First-principles data

AlGaB2Sb4 in Amm2, No. 38 | DFT (r2SCAN) | atomic volume: 23.4 Å³ per atom